Computed values

[r²SCAN] cubic Mn₂CoTe₄ [Fd-3m]: electrons per atom (filled shells, Co 3d) = 7.7, band centre from the Fermi level (filled shells, Co 3d) = -2.37 eV, electrons per atom (filled shells, Mn 3d) = 5.5, band centre from the Fermi level (filled shells, Mn 3d) = -3.33 eV, electrons per atom (filled shells, Te 5s) = 1.9, band centre from the Fermi level (filled shells, Te 5s) = -11.28 eV
[r²SCAN] orthorhombic Ga₅Sc₃ [Pnma]: nearest neighbours (Ga–Ga) = 2.60 Å, nearest neighbours (Sc–Ga) = 2.68 Å
[r²SCAN] orthorhombic RhEu₂LiN₂ [Pmmm]: volume = 17.0 Å³/atom
[r²SCAN] orthorhombic In₅Rh₆Hf [Cmmm]: mean Bader charge (Hf) = 1.75 e, mean Bader charge (Rh) = -0.81 e, mean Bader charge (In) = 0.62 e
[r²SCAN] orthorhombic GaCa₂N [Cmcm]: plasma frequency = 2.66 eV, rms Fermi velocity = 4.14 ×10⁵ m/s, resistivity times mean free path = 32.5 ×10⁻¹⁶ Ω m², lowest plasma frequency = 1.06 eV, highest plasma frequency = 3.53 eV, resistivity times mean free path along best axis = 21.0 ×10⁻¹⁶ Ω m²
[r²SCAN] rhombohedral Ni₂Co₃ [R-3m]: width of hyperbolic range = 0.00 eV, mean interband ε2 from 800 to 2500 nm = 39
[HSE] rhombohedral cadmium phosphite (CdHPO₃) [R-3]: calculated band gap = 5.30 eV
[r²SCAN] monoclinic Sn₃V₄Zr₂C₃ [C2/c]: volume = 15.0 Å³/atom
[r²SCAN] Cu2CdGeSe2S2 [Fmm2]: shear modulus = 26.9 GPa, Young's modulus = 71.6 GPa, Poisson ratio = 0.33, density = 5.19 g/cm³, hydrostatic bulk modulus = 69.8 GPa, universal anisotropy index = 0.90
[HSE] monoclinic C₂₃H₁₅BrO [P2₁]: calculated band gap = 3.08 eV
[r²SCAN+rVV10] monoclinic V₂PtS₆ [C2/m]: elastic constant (C44) = 29.4 GPa, elastic constant (C55) = 19.6 GPa, elastic constant (C66) = 13.5 GPa, elastic constant (C15) = 3.8 GPa, elastic constant (C25) = 4.8 GPa, elastic constant (C35) = 23.9 GPa
[r²SCAN] tetragonal CoFeCaGe₂ [I-4m2]: plasma frequency = 2.38 eV, rms Fermi velocity = 2.71 ×10⁵ m/s, resistivity times mean free path = 25.1 ×10⁻¹⁶ Ω m², lowest plasma frequency = 1.15 eV, highest plasma frequency = 2.80 eV, resistivity times mean free path along best axis = 18.4 ×10⁻¹⁶ Ω m²